Computed values

ordered Ba0.5Ca0.5N2 (C2, No. 5), C substituting for N (C(N)) (site 2 of 2), 1/16 substitution by r2SCAN+SOC => density of states within about 0.4 eV of the Fermi level 0.440 states/eV per atom
Ga4PAsSb2 (R3m, No. 160), neutral As-on-Ga antisite (As(Ga)) (next to 3 P and 1 Sb), supercell of 32 atoms by vdW-DF-cx => density of states within about 0.4 eV of the Fermi level 0.071 states/eV per atom
Ti6CN2 (P42/mnm) by r2SCAN+D3(BJ)-ATM => density of states within about 0.4 eV of the Fermi level 0.499 states/eV per atom
HfFeCoGa (F-43m, No. 216), Ni substituting for Co (Ni(Co)), 1/8 substitution by r2SCAN+rVV10+SOC => density of states within about 0.4 eV of the Fermi level 0.452 states/eV per atom
SrPtZn (P-6m2, No. 187), In substituting for Zn (In(Zn)), 1/8 substitution by PBEsol => density of states within about 0.4 eV of the Fermi level 0.421 states/eV per atom
CoSi4 (I4/mmm, No. 139), Zn substituting for Co (Zn(Co)), 1/5 substitution by HSE06 => density of states within about 0.4 eV of the Fermi level 0.281 states/eV per atom
RuPd7 (Fm-3m, No. 225), neutral O interstitial (O(i)), supercell of 32 atoms by HLE17 => density of states within about 0.4 eV of the Fermi level 1.531 states/eV per atom
Sr5Ga2Al3Sn (P-6m2, No. 187) by PBEsol => density of states within about 0.4 eV of the Fermi level 0.385 states/eV per atom
AuBe5-type UPt5, Au substituting for Pt (Au(Pt)) (6-fold site), 20% Au substitution by LDA => density of states within about 0.4 eV of the Fermi level 1.568 states/eV per atom, spin polarisation near the Fermi level 60.57 %, net spin moment of the cell 1.131 μB, largest spin moment on one atom 1.190 μB
Sr2Pt4AlSi3 (P-4m2), neutral Pt vacancy (site 3 of 3), 30-atom cell by r2SCAN => density of states within about 0.4 eV of the Fermi level 0.419 states/eV per atom
ordered Hf0.2Ti0.8S2 (P-3m1, No. 164) by rVV10 (remark: doubtful: the average over energy may be far from the value at the Fermi level itself, and can even change the other way) => density of states within about 0.4 eV of the Fermi level 0.227 states/eV per atom
beta-Mn-type Mo3Al2C, Mg substituting for Mo (Mg(Mo)), 1/12 substitution by r2SCAN+rVV10 => density of states within about 0.4 eV of the Fermi level 0.508 states/eV per atom
BaZnGa (P-6m2, No. 187) by r2SCAN => density of states within about 0.4 eV of the Fermi level 0.762 states/eV per atom
SnGe11 (C222, No. 21), neutral Ge self-interstitial (Ge(i)), supercell of 24 atoms by GFN1-xTB (tight binding) => density of states within about 0.4 eV of the Fermi level 0.271 states/eV per atom
TaNbRu4Co2 (Pmm2, No. 25) by PBEsol => density of states within about 0.4 eV of the Fermi level 1.111 states/eV per atom
Pd3In7 (Im-3m, No. 229), Sn substituting for In (Sn(In)) (4-fold site), 1/28 substitution by r2SCAN+rVV10 => density of states within about 0.4 eV of the Fermi level 0.215 states/eV per atom